Simulation summary

Crystal, Space group, Case, Theory, Substitution energy [eV]
In4PAs2Sb, P-4m2, "Ge substituting for P, 1 in 4", DFT-r2SCAN, 1.27
hexagonal Hf5TiN6, P-6m2, "substitutional tin on the titanium site, site fraction 1/4", DFT-r2SCAN, 6.72